Compound, Symmetry, System, Theory, WF [eV]
Y3Rh2Au3, P-62m, "(10-10) surface, 6.2 Å film", r2SCAN, 3.45